Computed values

crystal	space group	case	theory	remark	result
corundum (aluminum oxide)	-	C–Zn complex (CO–ZnAl), charge +1, C1 symmetry, local vibrational mode: the only one	r2SCAN meta-GGA	may lie within the host's longitudinal optical band	mode kinetic energy fraction on the defect C 0.52; squared amplitude of the normalized mass-weighted eigenvector on an O atom close to the defect 0.12; modal KE fraction (O neighbour, 1.55 Å from defect C) 0.08; modal KE fraction (O neighbour, 1.57 Å from defect C) 0.07; modal KE fraction (Al neighbour, 2.01 Å from defect C) 0.06; vibration angle of the defect's C atom with respect to the c-axis 20 degrees
monoclinic hafnia	P2_1/c, monoclinic	H–O complex (H_i–O_i), net magnetization 1 μB (q = +2), 0 μB (q = +1), metastable geometry for q = +2	DD-r2SCAN	the pair isn't bound at some charges; one charge is only metastable; such values missed their lab check	Franck–Condon energy E_FC in final charge state +2, from the ground-state geometry of initial charge state +1 0.72 eV; electron–phonon coupling strength (Huang–Rhys factor) in charge state +2, from the geometry of charge state +1 21; effective harmonic phonon energy of the q = +2 potential energy curve in the +2/+1 configuration coordinate diagram 26 meV; Franck–Condon energy E_FC in final charge state +1, from the ground-state geometry of initial charge state +2 1.34 eV; electron–phonon coupling strength (Huang–Rhys factor) in charge state +1, from the geometry of charge state +2 41; effective harmonic phonon energy of the q = +1 potential energy curve in the +2/+1 configuration coordinate diagram 29 meV
reaction Co(iPr-amd)2* → Co(CH3CH(CH3)NC(CH2)NCH(CH3)CH3)(iPr-amd)* + H* on Si-terminated CoSi2(111) precovered with 16.1 Si per nm²	-	1.49 nm² cell, iPr-amd: N,N'-diisopropylacetamidinate	harmonic transition-state theory on RPBE//rev-vdW-DF2	may be too fast, as any rise to the separated fragments isn't counted; may be bound too weakly, as this method favours another spin	log10 of the reaction probability per gas-surface collision at 300 °C -22.1
amorphous InGaZnO4 of low density (4.75 g/cm³)	-	hydroxyl's O at interstitial H (charge +1)	HSE06 ΔSCF on r2SCAN geometries	a learned potential made the glass; some sites aren't minima in HSE06; some sites include a lasting rearrangement of the glass	1σ width of the O 1s core-level shift (CLS) distribution for 33 sites 0.33 eV
α-cristobalite SiO2(101) with 4.9 single silanols per nm²	-	band of the antisymmetric Si-O stretch of O bonded to C and Si (mixed with the skeletal bend at Si bonded to C and three O; 2 modes per cell) at the reacting site after the step O-H* + Si(nPr)(OMe)3 → O-Si(nPr)(OMe)2* + MeOH, 1.6 nm² cell	DFT (PBEsol)	not checked against measurements; the product may have lower forms; rough, from few k-points	in-plane IR intensity per cell (x + y) 240 km/mol
cubic SrTiO3	Pm-3m	Gd on Ti's site	HSE06 hybrid DFT	not checked against measurements	highest thermodynamically stable charge state 1 e; q_min (lowest stable charge state) -1 e
the reactant complex of the gas-phase ligand exchange Pt(CH3)Cl(CO)2 + Al(CH3)3 → Pt(CH3)2(CO)2 + Al(CH3)2Cl	-	singlet	ωB97M-V//ωB97X-D3(BJ)	not checked against measurements	enthalpy change from the free reactants at 298 K -55.8 kJ/mol
CH3C(CH)CH3* → CH3C(C)CH3* + H* over the clean Al-terminated D023-ZrAl3(110) surface	-	-	harmonic transition-state theory on r2SCAN+rVV10//rev-vdW-DF2	the same calculation in rev-vdW-DF2 missed its lab check on barriers	log₁₀ of the forward rate constant k_f (s⁻¹) at 200 °C 4.1; log₁₀ of the forward rate constant k_f (s⁻¹) at 300 °C 5.6; log₁₀ of the forward rate constant k_f (s⁻¹) at 400 °C 6.7; base-10 logarithm of the per-site reverse rate constant in s⁻¹ at 300 °C and unit coverages 8.1
atomic N adsorbed on graphite(0001)	-	coverage 0.77 per nm²	r2SCAN+rVV10	-	E_def(surface) 1.00 eV; interaction energy of the strained adsorbate and surface in the distortion/interaction analysis -1.39 eV; nonlocal dispersion contribution to the adsorption energy -0.07 eV; adsorption-induced change in zero-point energy 0.10 eV; ω_max of the adsorbate (harmonic) 1264 cm^-1
silicon-rich hydrogenated amorphous silicon nitride (SiN:H) with 13% H (modelled as Si52N56H16)	-	reaction Si-H + HCl → Si-Cl + H2 of one molecule with one Si-H bond, at one 1.48 Å bond picked for a low transition state, with the attacked Si bonded to 1 H and 3 N, and the leaving H to 1 Si	transition-state theory on r2SCAN+rVV10	not checked against measurements; the glass is a bond-switching model; may be several orders of magnitude too high; no tunnelling or back reaction	log₁₀ of the elementary-step rate constant in s⁻¹ once the molecule has reached the bond, at 25 °C -6.1; log₁₀ k_eff (effective rate per bond in s⁻¹, equilibrium with 1 bar gas, 25 °C) -7.5
ZrSiO4	I41/amd	F on O's site, charge 0, spin 1/2, about Cs symmetry, nucleus: Zr with 7 O at 2.12 to 2.34 Å, with the most spin	HSE06 hybrid DFT	hardly checked against measurements for such a metal; this charge is never the stable one; much of the isotropic part may be the PAW potential's error; the isotropic part is numerically unsure by about 3 MHz; the orbital term is left out, and may be large; the isotropic part lacks core polarization	isotropic hyperfine parameter a for zirconium-91 119 MHz
β-Ga2O3	C2/m	Na on Ga's site, on the Ga site with 6 O neighbours at a mean 2.00 Å, net spin 1 μB at charge -1 and 0 μB at charge -2	HISS	-	configuration-coordinate difference ΔQ between the q = -1 and q = -2 equilibrium geometries 2.83 amu^½ Å; maximum atomic displacement between charge states -1 and -2 0.21 angstrom